Calculated properties

Compound & Symmetry & Method & Remark & Formation energy referenced to the P2/m phases of MgPbBr4 and ZnPbBr4 [meV atom⁻¹] \\
\hline
ordered Mg0.5Zn0.5PbBr4 & No. 12 & vdW-DF-cx+U & doubtful: it includes the strain energy of another functional's geometry & 0.809 \\